Computed values

Compound; System; Functional; Remark; Result
Pt adatom on freestanding 1H-MoS2 (monolayer, ε = 4% biaxial tension) with one S vacancy on each side, nearest to each other; -; rev-vdW-DF2 on r2SCAN+rVV10 geometries; "not checked against measurements; may not be converged; leaving the opening costs more"; through-sheet diffusion barrier from where the atom lands 0.64 eV
corundum (aluminum oxide); substitutional Ga impurity at the Al site next to a native O interstitial, charge -1, spin 1/2, about C1 symmetry, nucleus: Al with 6 O at 1.84 to 2.04 Å, 2.73 Å from the atom with the most spin; r2SCAN on HSE06 geometries; this charge is never the stable one; "²⁷Al CQ -7.21 MHz; site spin magnetisation (Voronoi-cell integration) -0.005 electrons"